Calculated properties

compound & symmetry & system & functional & remark & result \\
\hline
O⁺ fragment ion production via e⁻ + POI → PI + O⁺ + 2e⁻ in the gas phase & - & - & ωB97M-V//ωB97X-D3(BJ) & not checked against measurements; unsure, as CCSD(T) disagrees & thermochemical threshold energy at 0 K 20.15 eV \\
N_O in amorphous In-Zn oxide (In:Zn = 1:1) & - & at an O site originally bonded to In at 2.10 Å, In at 2.14 Å, In at 2.17 Å, In at 2.18 Å & r2SCAN & a learned potential made the glass; not checked against measurements, and a related check on crystals missed; one site in one model & transition level above valence band (+1/-1) 0.63 eV \\
an isolated pair of neutral S and Bi atoms & - & lowest electronic state found, classical scattering by the repulsive part of the potential, by centre-of-mass energy & scalar-relativistic Hartree-Fock & not checked against measurements & momentum-transfer cross section (at 100 eV) 4.75 Å²; momentum-transfer cross section (at 300 eV) 2.86 Å²; momentum-transfer cross section (at 1000 eV) 1.51 Å²; momentum-transfer cross section (at 3000 eV) 0.764 Å² \\
non-crystalline HfO$_2$ with 6.7 surface OH groups per square nanometer & - & reaction [C5HF6O2]* + HfCp(NMe2)3 → NMe2* + [C5HF6O2]Hf(C5H5)(NMe2)2* (HfCp(NMe2)3 = (cyclopentadienyl)tris(dimethylamido)hafnium) at a full inhibitor layer of hexafluoroacetylacetone (enol) (bound by Hhfac + OH* → C5HO2F6* + H2O; 2.5 per nm²), less one molecule per cell,, 1.19 nm² cell, gas at 10 Pa & transition-state theory on r²SCAN+rVV10 & not checked against measurements; from a constrained structure, not a true saddle; one patch of a glass that a learned potential made; the product can fall back, so it assumes a further step that takes 1 s; the reference layer relaxed to a lower form; with estimated vibrations & log10 of the net rate per site in s⁻¹, ignoring competing reactions (150 °C) -19.3; log10 of the net rate per site in s⁻¹, ignoring competing reactions (250 °C) -18.7; log10 of the net rate per site in s⁻¹, ignoring competing reactions (350 °C) -19.0 \\
reaction PhEt* → cyclo[C(CH2CH2)CHCHCHCHCH]* + H* on Ru(10-15) & - & PhEt: ethylbenzene & harmonic transition-state theory on RPBE//rev-vdW-DF2 & - & log10 of the forward rate constant in s⁻¹ (200 °C) 8.9; log10 of the forward rate constant in s⁻¹ (300 °C) 9.5; log10 of the forward rate constant in s⁻¹ (400 °C) 9.9; log10 of the backward rate constant in s⁻¹ (300 °C, per site at unit coverages) 6.5; log10 of the reaction probability per collision from the gas (300 °C) -2.2 \\
the transition state of the gas-phase silylation Mo((CH3)3CN)2(N(CH3)2)2 + Si2H6 → Mo((CH3)3CN)2(N(CH3)2)(SiH3) + SiH3N(CH3)2 & - & singlet path & ωB97X-D3(BJ) & - & Si-N distance (forming bond) 1.91 Å; Si-N Mayer bond order (forming bond) 0.61 \\
the aqueous cleavage of the Si-N bond of Si(NHSiH3)2F-NHSiH3 (a cluster model of silicon nitride) by HCl & - & 3 further explicit waters, etchant at 1 mol/L, its parts already together, an alternative to the lowest path found, associative path & ωB97M-V/SMD//B3LYP-D4 & this method missed its lab check; ωB97M-V's Si-N barriers are far below those from measured etch rates & Gibbs energy barrier at 25 °C (largest rise from the reactants or any minimum reached first) 57.3 kJ/mol \\
SiH$_2$Cl$_2$ adsorption on Ni-terminated δ-Ni$_2$Si(100), axes ordered b < a < c & - & - & rev-vdW-DF2 & this method missed its lab check on binding energies & harmonic free energy of adsorption at 10 Pa (200 °C) -0.62 eV; harmonic free energy of adsorption at 10 Pa (300 °C) -0.36 eV; harmonic free energy of adsorption at 10 Pa (400 °C) -0.11 eV \\
Si(100)-(2×1) with one NH$_2$ and one H on each dimer (NH$_2$ all on the same side of the row) and adsorbed Si$_2$Cl$_6$ & - & coverage 0.85 per nm², intact & HSE06-D3//r²SCAN+rVV10 & not checked against measurements & adsorption energy (negative if bound) -0.79 eV \\
initially bare TiN(111), ending in Ti, after replacing 1.1 N per nm² by 3 Cl each & - & 0.93 nm² cell & r²SCAN+rVV10 & its electronic state is in doubt & number of broken back bonds in the cell 0.0 \\
amorphous In$_2$O$_3$ & - & In atom (bonded to 5 O; 2.24 Å from the defect) at interstitial H (charge -1; as a hydroxyl; nearest metals In at 2.2 Å, In at 2.4 Å, In at 2.5 Å, In at 3.0 Å and In at 3.4 Å) & r2SCAN & such values missed their lab check, which had only other elements; a learned potential made the glass; it may ionize in a larger cell; metals trap two of the electrons, and in HSE06 such forms are almost never as stable as charge +1 & quadrupole coupling C_Q of ¹¹⁵In 314 MHz; field-gradient asymmetry η 0.76 \\
an isolated pair of neutral Xe and Au atoms & - & lowest electronic state found, spin-unrestricted & scalar-relativistic r²SCAN & - & expectation value of S² (0.4 Å apart) 3.76; expectation value of S² (0.45 Å apart) 3.76; expectation value of S² (0.5 Å apart) 3.76; expectation value of S² (0.6 Å apart) 3.76; expectation value of S² (0.7 Å apart) 3.76; expectation value of S² (0.8 Å apart) 3.76 \\
tetragonal (P42/nmc) phase of ZrO$_2$ doped with Ni on 6.25% of cation sites, with 3.12% of the O sites vacant for charge compensation & - & stress-free, one quasi-random Zr30Ni2O62 cell & r²SCAN+rVV10 & not checked against measurements & mean optical permittivity 5.07 \\
amorphous phase of In-Ga-Zn-O with 1:3:2 cation stoichiometry & - & O atom (bonded to 1 In and 2 Ga; 2.38 Å from the defect) at an O vacancy holding two H (charge 0; as two H on metals; the missing O was bonded to 2 In and 1 Ga; nearest metals In at 1.8 Å, Ga at 1.8 Å, In at 2.3 Å, Ga at 3.1 Å and Ga at 3.2 Å) & r2SCAN & such values missed their lab check; a learned potential made the glass & quadrupole coupling C_Q of ¹⁷O 5.72 MHz; field-gradient asymmetry η 0.49 \\
single N atom inserted into amorphous TaN & - & mean over cells, without zero-point energy & RPBE on rescaled r²SCAN geometries & not checked against measurements; the glass itself settled at a site, which makes this unsure; a most stable site has a host atom moved to another place, and a lower one may have been missed; a learned potential made the glass & solution energy at the most stable site (per atom, from N2 gas) -1.23 eV \\
cubic BAs & F-43m & H on As's site, charge -1, 1 unpaired electron, H relaxed off the site & HSE06 & - & distance from H to B (the 4th nearest B among the neighbors of H and of its starting site) 2.67 Å; stretching force constant between H and B (the 4th nearest B among the neighbors of H and of its starting site) 0.6 eV/Å²; distance from H to As (the 2nd to 3rd nearest As among the neighbors of H and of its starting site) 2.68 Å; stretching force constant between H and As (the 2nd to 3rd nearest As among the neighbors of H and of its starting site) 1.0 eV/Å² \\
the first transition state in the aqueous cleavage of the Si-O bond of SiH-O at a corner of the cage Si4O6, whose other corners bear H (a cluster model of hydrogen silsesquioxane) by HF with H3O⁺ & - & 3 further explicit waters, etchant at 1 mol/L, its parts already together, associative path; at this point: Si-F forms and H transfer & ωB97M-V/SMD//B3LYP-D4 & - & Si-O Wiberg bond order (bond to the leaving group) 0.69; intrinsic atomic orbital charge on the central Si 1.62 e; intrinsic atomic orbital charge on the leaving O -1.01 e; Si-F Wiberg bond order (forming bond) 0.18 \\
dissociative (e,2e) reaction of gas-phase CF$_3$CH$_2$CF$_3$ leading to atomic H and rearranged CF$_3$CHCF$_3$⁺ & - & parent molecule: 1,1,1,3,3,3-hexafluoropropane & ωB97M-V//ωB97X-D3(BJ) & - & thermochemical threshold energy at 0 K 13.74 eV \\
the gas-phase dissociative ionization e⁻ + Zr(CF3)(OMe)3 → Zr(OMe)3⁺ + CF3 + 2 e⁻ & - & - & r²SCAN-D4//ωB97X-D3(BJ) & not checked against measurements & thermochemical threshold energy at 0 K 8.89 eV \\
thermal ALD cycle RhCp(CO)2/purge/H$_2$/purge for Rh growth on Rh(111) & - & doses: 10 Pa for 2 s then 100 Pa for 10 s, with 5 s purges & a mean-field microkinetic model on RPBE//rev-vdW-DF2 (worse than guessing on published processes) & this model missed its lab check; the model has no sink for the precursor's carbon, so any that stays limits growth; self-limited growth, with solid C favoured & net Rh growth per cycle (300 °C) 0.63 atoms/nm²; net Rh growth per cycle (400 °C) 2.2 atoms/nm² \\
gas-phase dissociation SeCl(OEt)⁻ → Se(OEt) + Cl⁻ & - & - & ωB97M-V//ωB97X-D3(BJ) & not checked against measurements & dissociation energy at 0 K 0.74 eV \\
W_3 cluster on 1L-MoTe$_2$ & - & lowest heaped or upright form & r²SCAN+rVV10 & - & shortest W-W distance within the cluster 2.29 Å; shortest distance to a surface Te atom 2.82 Å; net Bader charge on the cluster 0.59 e; net Hirshfeld spin moment on the cluster 0.5 μB; adhesion energy against the free cluster frozen in this shape (positive if bound) 2.96 eV \\
Sc in place of Al paired with O in place of N at the 180° domain wall on (10-10) in wurtzite AlN & - & the zigzag inversion boundary IDB*, charge +1, defect at (0.333, 0.667, 0) and (0.333, 0.667, -0.5) of the non-polar parent's cell, one defect per 93 Å² of wall, wall moving held flat & r²SCAN+rVV10 & not checked against measurements; uncorrected for its images' field, which can attract the wall & barrier for the wall to step through the defect (easier direction) 3.248 eV; barrier for the wall to step through the defect (harder direction) 3.434 eV; highest overall climb for the wall to pass the defect (easier direction) 3.434 eV; highest overall climb for the wall to pass the defect (harder direction) 3.451 eV \\
Ru$_2$Al$_3$ & I4/mmm & neutral Al vacancy defect, the lowest of the inequivalent Al sites, removed Al referred to the pure element & RPBE on rescaled r²SCAN geometries & not checked against measurements & defect formation energy 2.9 eV \\
low quartz (silicon(IV) oxide) & - & Ga-on-Si substitution next to a C-on-Si substitution, charge 0, spin 1/2, about C1 symmetry, nucleus: Si with 4 O at 1.60 to 1.66 Å, 1.66 Å from the atom with the most spin & PBEsol on HSE06 geometries & - & net spin on the atom (in its Voronoi cell) -0.005 electrons \\
MoO$_2$F$_2$ adsorbed on Mo(110) already carrying 23.2 B adatoms per square nanometre & - & 1.12 nm² cell & optB88-vdW//rev-vdW-DF2 & the same calculation in rev-vdW-DF2 missed its lab check on clean surfaces & adsorption energy (negative if bound) -0.49 eV \\
HCl adsorbed on bare NiAl(110) & - & coverage 1.08 per nm², intact & r²SCAN+rVV10 & - & net Bader charge on the adsorbate -0.09 e; work function change on adsorption 0.46 eV \\
the aqueous cleavage of the Si-C bond of Si(CH2SiH3)(OH)2-CH2SiH3 (a cluster model of SiC or SiCO) by OH⁻ & - & 3 further explicit waters, etchant at 1 mol/L, associative path & ωB97M-V/SMD//B3LYP-D4 & this method missed its lab check; the change with temperature is unreliable & Gibbs energy barrier at 80 °C (largest rise from the reactants or any minimum reached first) 113.1 kJ/mol; log10 of the Eyring rate per bond in s⁻¹ (80 °C, 1 mol/L of etchant) -3.9 \\
the aqueous cleavage of the Zr-N bond of Zr(OH)3-NH2 (a cluster model of the oxidised surface of a nitride of Zr) by OH⁻ & - & 3 further explicit waters, etchant at 1 mol/L, hydrolysis & r²SCAN-D4/SMD//B3LYP-D4 & this method missed its lab check; includes the metal's uptake of water; the metal may hold too few waters & Gibbs energy of the reactant complex relative to the separated reactants (25 °C) -117.3 kJ/mol; Gibbs energy of the transition state relative to the separated reactants (Zr-N breaks, 25 °C) -81.4 kJ/mol; Gibbs energy of the product complex relative to the separated reactants (25 °C) -108.7 kJ/mol \\
the gas-phase reaction In(NHtBu)3 → In(NH2)(NHtBu)2 + Me2C=CH2 & - & - & transition-state theory on ωB97M-V//PBE0-D3(BJ) & not checked against measurements & log10 of the high-pressure rate constant in s⁻¹ (200 °C) -16.0; log10 of the high-pressure rate constant in s⁻¹ (300 °C) -10.9; log10 of the high-pressure rate constant in s⁻¹ (400 °C) -7.3 \\
tetragonal HfO$_2$ (P42/nmc) whose cation sites are 3.12% Y and 3.12% Gd and whose O sites are 1.56% vacant for charge compensation & - & stress-free, one quasi-random Hf30YGdO63 cell & HSE06 & not checked against measurements; the tetragonal cell is distorted, and is tetragonal only on average & mean optical permittivity 4.39 \\
CoSi2 & Fm-3m & fluorite-type structure, in tension along [111], other stresses relaxed & r2SCAN & the structure may change to another form before the highest stress; past the first instability in r2SCAN & lowest phonon frequency (over a small supercell's wavevectors without the translations, negative if imaginary, at 25% tensile strain) -1.46 THz; lowest phonon frequency (over a small supercell's wavevectors without the translations, negative if imaginary, at 30% tensile strain) -3.43 THz \\